Calculated properties

Compound & Space group & Case & Theory & Result \\
\hline
Zn$_{25}$Sr$_{12}$Tl$_{2}$O$_{39}$ & P1 & nonmagnetic calculation & HSE06 & density 6.27 g/cm³ \\
TiZn$_{4}$Ge$_{2}$SiN$_{8}$ & P1 & - & r2SCAN & energy of formation -0.65 eV per atom \\
NaGaGeO4 & Pna21 & - & HSE06 & calculated least direct gap 5.26 eV; calculated band gap with spin-orbit coupling 5.20 eV \\
Mn$_{2}$C(011) slab & Pnnm & - & r2SCAN & work function 3.56 eV \\
Sn$_{2}$TiHf$_{2}$C$_{2}$(0001) slab & R$\bar{3}$m & - & r2SCAN & work function 5.10 eV \\
Cr$_{4}$O$_{5}$F$_{2}$ & C222$_{1}$ & - & r2SCAN+U+rVV10 & barrier to sliding 1.56 meV/Å² \\
Sn$_{3}$MgCa$_{4}$(321) slab & I4/mcm & - & r2SCAN & surface energy 0.71 J/m² \\
RhSi & Pnma & - & r2SCAN & shear modulus 105 GPa; Young's modulus 270 GPa \\